DFT results

[r2SCAN+SOC] Au8Ag in I4/mmm: N(E) within ~0.2 eV of E_F = 0.286 states/eV per atom
[PBEsol] triclinic InGa6AsSb6 in P1, neutral Sb vacancy (site 2 of 6), 42 atoms per supercell: mean outward displacement of first-shell atoms from the defect site = -0.608 Å, maximum host-atom displacement Δr_max = 2.051 Å
[PBEsol] Hf3ZrMn2 in P4/mmm, neutral Zr vacancy, 24-atom cell, from the pure elements: formation enthalpy = 2.22 eV
[HSE06] tetragonal VPt8 (110) in I4/mmm, 5.9 Å thick: calculated bandgap energy = 0.00 eV